monoclinic HfO₂, F-Al pair (FO–AlHf), charge 0, on the O site with 3 Hf at 2.04 to 2.14 Å, atom: Hf with 6 O at 2.03 to 2.22 Å and 1 F at 2.16 Å, 2.2 Å from the defect by PBEsol ΔSCF on r2SCAN geometries (remark: such values missed their lab check, which had only other elements; the frozen core may make Hf's shifts 10 to 20% too large) → Hf 4f core-electron binding energy shift (ΔCEBE) relative to the pristine lattice 0.30 eV